[PET-OMat-S (machine-learned potential)] CuMoNbTi in Pmmm, No. 47, SL with (m, n) = (1, 1): formation energy = -0.1 eV/atom
[r2SCAN] Co₂NiRu₃ in P3m1, No. 156 (remark: doubtful: it includes the strain energy of another functional's geometry): formation energy = 0.1 eV/atom
[HSE06] Ba2Au2GaSn in P21/c, 2 + 2 superlattice: formation energy = -0.6 eV/atom
[PBEsol] HfSc₂Tl in P4/mmm, No. 123: formation energy = -0.2 eV/atom
[mBEEF] TaMoRu2Si2 in Pmm2, 2 + 2 superlattice: formation energy = -0.4 eV/atom
[PET-OMat-S (machine-learned potential)] TiVN2 in R-3m, 2 + 2 superlattice: formation energy = -1.4 eV/atom
[r2SCAN+rVV10] GeSiTa₂Ti₂ in P4mm, No. 99 (remark: doubtful: it includes the strain energy of another functional's geometry): formation energy = -0.5 eV/atom
[PET-OMat-S (machine-learned potential)] B₄W in Immm, No. 71: formation energy = -0.1 eV/atom
[PBEsol] LuN₄Ta₂Y in P3̄m1, No. 164, SL with (m, n) = (1, 1): formation energy = -1.7 eV/atom
[optPBE-vdW] ZnCoPd6 in P-6m2, 1 + 1 superlattice (remark: doubtful: it includes the strain energy of another functional's geometry): formation energy = -0.1 eV/atom
[MS1] RhV in Cmmm, No. 65 (remark: doubtful: it includes the strain energy of another functional's geometry): formation energy = -0.5 eV/atom
[r2SCAN+rVV10] NTa in P6₃/mmc, No. 194 (remark: doubtful: it includes the strain energy of another functional's geometry): formation energy = -1.3 eV/atom; vs experimental value: NTa (hexagonal): formation enthalpy = -251 kJ/mol (298 K)
[r2SCAN] AlFe₂GaIr₂Ti₂ in P4̄m2, No. 115, SL with (m, n) = (1, 1): formation energy = -0.7 eV/atom
[LDA] CoCuGaRu in P4mm, No. 99 (remark: doubtful: it includes the strain energy of another functional's geometry): formation energy = 0.1 eV/atom
[PET-OMAD-S (machine-learned potential)] Ir2SiGeP2 in Pm, 1 + 1 superlattice: formation energy = -0.6 eV/atom
[LDA] Bi₂Sc₃Te in P3̄m1, No. 164 (remark: doubtful: it includes the strain energy of another functional's geometry): formation energy = -1.0 eV/atom
[PBEsol] Ag₂AuNi in R3m, No. 160: formation energy = 0.1 eV/atom
[PBEsol] F₃FeNa in Cmcm, No. 63: formation energy = -2.2 eV/atom
[r2SCAN] CoS₃V in P2₁/m, No. 11: formation energy = -0.8 eV/atom
[r2SCAN] Ag₄Al₂BaSr in Amm2, No. 38, SL with (m, n) = (1, 1): formation energy = -0.2 eV/atom
[HSE06] ordered RhAl₀.₅Ga₀.₅ in Fm3̄m, No. 225, SL with (m, n) = (1, 1) (remark: doubtful: it includes the strain energy of another functional's geometry): formation energy = -1.1 eV/atom
[SevenNet-0 (machine-learned potential)] AsGa₂In₂PSb₂ in P2, No. 3, SL with (m, n) = (2, 2): formation energy = -0.2 eV/atom
[PBEsol] AsHfPRh₂ in P3m1, No. 156, SL with (m, n) = (1, 1): formation energy = -0.8 eV/atom
[MACE-MPA-0 (machine-learned potential)] chalcopyrite P₂SnZn in I4̄2d, No. 122: formation energy = -0.2 eV/atom; vs experimental value: formation enthalpy = -86.6 kJ/mol